First-principles data

NH2 on the Ru(10-15) surface at a 2,4-dimethylpentadienyl precoverage of 1.2 nm⁻², 1.69 nm² cell, dmpd: 2,4-dimethylpentadienyl by RPBE//rev-vdW-DF2 (remark: the same calculation in rev-vdW-DF2 missed its lab check on clean surfaces) => E_f (vs. NH3(g), H2(g)) -0.67 eV
monoclinic ZrO2 (P21/c), Si on Zr's site next to Si on Zr's site, in its lowest form at each charge by HSE06 hybrid DFT (remark: not checked against measurements) => ΔEf (q = 0) at a hydrostatic volume change ΔV/V0 = -1.5% -141 meV, ΔEf (q = 0) at a hydrostatic volume change ΔV/V0 = +1.5% 134 meV, ΔE_form (-2% biaxial strain, (001) plane, q = 0) -919 meV, ΔE_form (+2% biaxial strain, (001) plane, q = 0) 525 meV, ΔEf (q = 0) at -1% strain under uniaxial stress along [100] -133 meV, ΔEf (q = 0) at +1% strain under uniaxial stress along [100] 136 meV
RuCp2 adsorbed on Al/Ru-terminated RuAl(110) by detailed balance with unit sticking on rev-vdW-DF2 (remark: this method missed its lab check on binding energies) => log10 of the desorption rate constant in s⁻¹ at 200 °C 7.4, log10 of the desorption rate constant in s⁻¹ at 300 °C 9.0, log10 of the desorption rate constant in s⁻¹ at 400 °C 10.0
aluminium (Fm-3m), Mo_Al-O_i pair, 108-site supercell by RPBE on rescaled r²SCAN geometries (remark: not checked against measurements; may not be converged with the k-mesh; only an order of magnitude, with no vibrational entropy) => log₁₀ Keq for the pairing reaction X + Y ⇌ XY at 100 °C (dilute limit, concentrations normalized per host atom) 1.6, log₁₀ Keq for the pairing reaction X + Y ⇌ XY at 400 °C (dilute limit, concentrations normalized per host atom) 1.4
hafnium dioxide (Pca21), La incorporated on the Hf sublattice neighboring Ta incorporated on the Hf sublattice (La_Hf–Ta_Hf), charge -3, spin 1/2, about C1 symmetry, nucleus: La with 8 O at 2.23 to 2.57 Å, part of the defect, 3.59 Å from the atom with the most spin by HSE06 hybrid DFT (remark: the electron may be partly the host's own) => spin-up minus spin-down electron count in the atom's Voronoi cell 0.001 electrons, d contribution to the site's PAW-sphere spin magnetisation 0.001 electrons
H2* → 2 H* on MeCp-precovered Ir(211) (2.2 MeCp nm⁻²), 1.82 nm² cell by RPBE//rev-vdW-DF2 (remark: the barrier may be too high, as the path starts above the reactants' lowest state; the saddle is mainly another motion than the bond's breaking; the clean surface's value is doubtful; the clean surface's cell may differ in width) => ΔETS relative to the clean surface (gas-phase reference for both) 0.62 eV
adsorbate-free Cu(100), F atom (bonded to 2 Cu of the surface; F-surface Cu 2.05 to 2.10 Å; one of 2 alike) of reacted SF6 (split into F3S (with no bond to the surface) and 3 × F (on Cu)), coverage 0.99 per nm² by PBEsol ΔSCF on r²SCAN+rVV10 geometries (remark: not checked against measurements; other products may be lower) => F 1s binding energy shift relative to F bonded to S in gas-phase SF6 (work function of the adsorbate-free surface added) -6.48 eV
a free-standing (110) film of 10 cation layers cut from rock salt (Fm-3m) ZnO, 2×2 cell, with 5 H2O taken up on each face per 51 Å² cell by r²SCAN+rVV10 (remark: not checked against measurements; some molecules are loosely bound and turn easily; sensitive to the arrangement of H; the k-mesh can miss a band edge) => EA (bulk band edge, mean of both faces) 3.74 eV
a shorted capacitor of polar (Pca21) Hf0.5Zr0.5O2 (111) between Ru(0001) electrodes, 6 cation planes thick, ordered alloy, hcp Ru strained to fit the film, abrupt single-domain model, polarization counted from cubic fluorite, with Ge in place of all the outermost cations at its top interface, at the bottom electrode by RPBE on r²SCAN+rVV10 geometries (remark: the same calculation in r2SCAN+rVV10 missed its lab check; includes any change in the interface's bonding) => n-type SBH difference between polarization states (away from minus toward the electrode) -0.19 eV
amorphous gallium zinc oxide with an atomic Ga:Zn ratio of 5:1, Ga atom (bonded to 4 O; 3.81 Å from the defect) at interstitial H (charge -1; as H on metal; nearest metals Zn at 1.7 Å, Ga at 1.7 Å, Zn at 2.8 Å, Ga at 3.1 Å and Ga at 3.1 Å) by r2SCAN meta-GGA (remark: not checked against measurements; a learned potential made the glass; usually not the lowest form at this charge; without the cell's charged background, about 0.2 eV higher per unit of positive charge; with the core hole its sign may differ) => Ga 1s binding energy shift in the initial-state approximation, relative to the Ga mean in the pristine film -0.01 eV, initial-state Ga 1s core-level binding energy shift relative to the same atom in the defect-free structure 0.00 eV
beta-gallia, Li incorporated on the Ga sublattice neighboring Si incorporated on the Ga sublattice (Li_Ga–Si_Ga), charge -1, at a 4-fold site of Ga and a 6-fold site of Ga, C1 symmetry, local vibrational mode: the 4th highest of 4, mostly of atoms other than the defect's Si by r2SCAN meta-GGA (remark: its lab check passed, but had no case like this; may lie within the host's longitudinal optical band) => harmonic wavenumber 826 cm^-1, harmonic vibrational frequency with silicon-30 substituted for the defect's silicon-28 atom 823 cm^-1
amorphous In-Ga-Zn oxide (In:Ga:Zn = 4:1:1), O atom (neighbours In at 2.09 Å (which has 4 O), In at 2.17 Å (6 O), In at 2.19 Å (5 O), In at 2.27 Å (6 O)), defect-free, quenched sample 7, 1 eV broadening, energy scale calibrated to ZnO's measured peak by r²SCAN with a full core hole (remark: such values missed their lab check; a learned potential made the glass) => O K-edge absorption onset at a cross section of 0.25 Mb 531.73 eV, absorption-weighted mean photon energy ⟨E⟩ at the O K edge from 528 to 548 eV 538.09 eV, oxygen K-edge absorption peak energy (1st of 3 peaks) 533.4 eV, absorption peak position E_peak at the O K edge (peak 2 of 3) 536.7 eV, oxygen K-edge NEXAFS peak position (3rd peak out of 3) 538.7 eV
amorphous In-Ga-Zn oxide (In:Ga:Zn = 3:1:2), O atom (bonded to 3 Ga; 3.16 Å from the defect) at an O vacancy with one H 3.6 Å away (charge -1; as H on metal; the missing O was bonded to 3 In and 1 Ga; the metals nearest to the vacant site are Zn at 1.5 Å, Ga at 1.6 Å, In at 2.5 Å, Zn at 2.8 Å and Zn at 3.5 Å) by HSE06 on r²SCAN geometries (remark: such values missed their lab check; a learned potential made the glass; it may ionize in a larger cell; metals trap two of the electrons, and in HSE06 such forms are almost never as stable as charge +1) => nuclear quadrupole coupling constant C_Q of ¹⁷O 5.48 MHz
rutile germanium oxide, oxygen divacancy (V_O–V_O), charge +1, spin 1/2, about C2h symmetry, nucleus: O with 3 Ge at 1.85 to 1.95 Å, 3.42 Å from the atom with the most spin, mean of 4 alike by HSE06 hybrid DFT => principal component of A(¹⁷O) with the smallest absolute value -1.61 MHz, ¹⁷O HFC principal value Aii (second largest in magnitude) -1.72 MHz, largest-magnitude principal value of the ¹⁷O hyperfine tensor -2.82 MHz, core-polarization contribution to the ¹⁷O isotropic hyperfine coupling constant 0.20 MHz
adsorbate-free Ta(110), O atom (bonded to H and C, and to 2 Ta of the surface) of intact adsorbed iPrOH, coverage 0.81 per nm² by PBEsol ΔSCF on r²SCAN+rVV10 geometries (remark: not checked against measurements; at best metastable, as a reacted form is lower) => core-level O 1s binding-energy shift (relative to O bonded to H and C in gaseous iPrOH, after adding the adsorbate-free surface's work function) 0.03 eV
α-cristobalite SiO2(101) surface with 4.9 single silanol groups per nm², band of the Si-O stretch of OH bonded to Si (mixed with the motion of the slab's own bonds; the higher in wavenumber of 2 such; 2 modes per cell) at the reacting site after the step O-Ru(C5H5)* + HCOOH → O-Ru(O2CH)* + CpH (earlier: RuCp2 binds at O-H and loses Cp as CpH), 1.6 nm² cell by r²SCAN+rVV10 (remark: such values missed their lab check in r2SCAN+rVV10; the product may have lower forms) => min. harmonic freq. in the band 973 cm^-1, highest harmonic frequency in the band 991 cm^-1
sapphire (aluminium oxide), Ta incorporated on the Al sublattice (Ta_Al), charge -3, spin 1/2, about C1 symmetry, nucleus: Al with 6 O at 1.72 to 2.02 Å, 3.5 Å from the atom with the most spin by r²SCAN on HSE06 geometries (remark: this charge is never the stable one; the isotropic part lacks core polarization) => a_iso(²⁷Al) 13.8 MHz, ²⁷Al dipolar hyperfine coupling b (A∥ = a_iso + 2b) 0.97 MHz
amorphous NbN with one added Sb atom, relaxed from the largest voids, mean over sites by r2SCAN meta-GGA (remark: not checked against measurements; a learned potential made the glass; an estimate, as the glass settled further at some sites; the glass settled further at some sites) => solution energy with bulk antimony as the reference state 1.68 eV
zirconium monocarbide (Fm-3m), mode I cleavage on (210), with a stepped cut in a cell of 4.71 × 10.54 Å by r²SCAN+rVV10 on r²SCAN geometries (remark: not checked against measurements) => relaxed work of separation W_sep for the lowest-energy structure found with r2SCAN (both surfaces combined) 5.33 J/m^2
amorphous indium zinc oxide with an atomic In:Zn ratio of 5:1, O atom (bonded to 2 In and 2 Zn at 1.91 to 2.22 Å), defect-free, quenched sample 6 by LAK on r²SCAN geometries (remark: such values missed their lab check; a learned potential made the glass) => nuclear quadrupole coupling constant C_Q of ¹⁷O -2.18 MHz
cubic yttrium(III) oxide, Ca incorporated on the Y sublattice neighboring Zr incorporated on the Y sublattice (Ca_Y–Zr_Y), in its lowest form at each charge by HSEsol (remark: not checked against measurements) => relaxation volume for q = -1, EF at the VBM -2.6 Å^3, relaxation volume ΔV_rel of the -1 charge state, Fermi energy at the conduction band edge -6.9 Å^3
amorphous gallium zinc oxide with an atomic Ga:Zn ratio of 2:1, Ga atom (bonded to 4 O; 2.99 Å from the defect) at interstitial H (charge -1; as a hydroxyl; nearest metals Ga at 2.5 Å, Zn at 2.5 Å, Zn at 2.5 Å, Ga at 3.0 Å and Ga at 3.0 Å) by HSE06 on r²SCAN geometries (remark: such values missed their lab check; a learned potential made the glass; metals trap two of the electrons; includes a lasting rearrangement of the glass) => C_Q(⁷¹Ga) -17.1 MHz
V_O + H near the Al2O3/GaN(0001) interface, 4.8 Å into the amorphous Al2O3 from interface 1, the Ga face, (0001), of GaN against Al2O3 by HSE06 hybrid DFT (remark: one site in one model; not checked against measurements) => Eb (>0 bound) vs. interstitial H at 5.1 Å in a-Al2O3, EF = E_CBM(GaN) 0.05 eV
nonpolar orthorhombic Pbcn polymorph of HfO2 at an La cation fraction of 6.25% and a compensating O-vacancy site fraction of 1.56%, clamped to the polar phase's (001) plane at -3% biaxial strain, in its own lowest orientation, one quasi-random Hf30La2O63 cell by r²SCAN+rVV10 (remark: not checked against measurements) => energy relative to the polar orthorhombic Pca2_1 film 17.3 meV per formula unit
Al3Ir (P63/mmc), suspended 0.98 nm diameter [0001]-oriented nanowire, 38 atoms per repeat, as Al28Ir10 by r2SCAN meta-GGA => fraction of bulk bonds broken in the ideal cut (bond cutoff 3.06 Å) 25 %, proportion of under-coordinated atoms in the unrelaxed, as-cut geometry 74 %
Mo (Im-3m), Ta-C pair (Ta on Mo's site and interstitial C), 108-site supercell, 3.53 Å apart, sharing 2 host neighbours, C beside 6 Mo by r2SCAN meta-GGA => excess relaxation volume of the pair over the two separated defects combined 0.0 Å^3, maximum host-atom displacement 0.37 Å, partial charge on tantalum from Bader analysis 0.61 e, shortest Ta-Mo interatomic distance 2.75 Å, distance of the tantalum atom from its nominal lattice position 0.02 Å, partial charge on carbon from Bader analysis -1.49 e
amorphous indium gallium oxide with an atomic In:Ga ratio of 1:2, H atom (neighbours Ga at 1.55 Å (which has 3 O); nearest O at 2.63 and 2.76 Å) at interstitial H (charge -1; as H on metal; nearest metals Ga at 1.5 Å, In at 2.7 Å, Ga at 2.8 Å, Ga at 3.5 Å and Ga at 3.6 Å) by LAK on r²SCAN geometries (remark: such values missed their lab check, which had only other elements; a learned potential made the glass; usually not the lowest form at this charge; includes a lasting rearrangement of the glass) => ²H quadrupole coupling C_Q (eQV_zz/h) 0.083 MHz, EFG asymmetry parameter η 0.11
clean p(2×2)-reconstructed Ge(100) surface with asymmetric (buckled) dimers after uptake of 6.3 HCl/nm², 1.28 nm² cell by r²SCAN+rVV10 (remark: a rebuilt layer, which a real surface needn't reach) => mean Bader charge before the modification (lifted surface Ge bonded to 1 Cl and 2 H of the added atoms) 0.03 e, mean Bader charge after the modification (lifted surface Ge bonded to 1 Cl and 2 H of the added atoms) 1.20 e
InMe3 adsorbed on GaN(10-10), with one F on each top Ga and one H on each top N, coverage 1.01 per nm², intact by ωB97M-V//r²SCAN+rVV10 (remark: not checked against measurements; at best metastable, as a reacted form is lower in r2SCAN+rVV10) => adsorbate binding energy Eb (more negative = stronger binding) -0.93 eV
the reaction SiH3N(CH3)2* → N(CH3)2* + SiH3* on Si-terminated NbSi2(10-12) precovered with 13.7 Si per nm², 1.53 nm² cell by optB88-vdW//rev-vdW-DF2 (remark: not checked against measurements; the surface itself rearranges; the layer rearranges into a higher form than its reference, and a lower one may exist; the layer has a lower arrangement that the search missed) => ΔE_rxn (species adsorbed separately) -0.59 eV
gas-phase ligand-exchange reaction RuH2F3 + SiH4 → RuH3F2 + SiH3F by CCSD(T)//ωB97X-D3(BJ) (remark: not checked against measurements; a species has a lower, rearranged form; a species is a high-lying doublet, not what would really form) => ΔrH(298 K) -262.2 kJ mol⁻¹
a-Si2N2O, reaction Si-O + CH3OH → Si-OCH3 + H-O of one molecule with one Si-O bond, at one 1.61 Å bond picked as typical, with the attacked Si bonded to 3 O and 1 N, and the leaving O to 2 Si at an angle of 114° to the bond by r²SCAN+rVV10 (remark: not checked against measurements; a learned potential made the glass) => reactant complex energy with respect to the isolated molecule and the empty glass 1.48 eV